First-principles data

formula & space group & case & theory & result \\
\hline
MgZr4Ag & P4/mmm & on the lattice of MgZr4Cu & r²SCAN & density of states within about 0.2 eV of the Fermi energy 0.821 states/eV per atom; Drude ħω_p (rms average over x, y and z) 3.368 eV; basal-plane Drude plasma energy ħω_p 3.481 eV; ω$_p$ ∥ c 3.131 eV; ρ × λ (directional average) 16.95 10⁻¹⁶ Ω m²; in-plane ρ$_0$ × λ (⊥ c) 14.83 10⁻¹⁶ Ω m² \\
MnCo$_2$CuN & P4/mmm & - & PBEsol+SOC & density of states within about 0.2 eV of the Fermi energy 1.028 states/eV per atom; largest local magnetic moment (spin contribution) 2.927 μB; maximum magnitude of the site-projected orbital moment 0.025 μB \\
Ga$_2$Al$_2$AsSb$_3$ & P3m1 & +2% (11-20) biaxial strain, out-of-plane dimension fixed & r²SCAN & density of states within about 0.2 eV of the Fermi energy 0.025 states/eV per atom; energy relative to the unstrained structure 9.364 meV per atom; direction-averaged in-plane stress σ$_{ip}$ (positive for tension) 2.593 GPa \\
CoPb$_2$ & I4/mcm & - & optB88-vdW & density of states within about 0.2 eV of the Fermi energy 0.862 states/eV per atom \\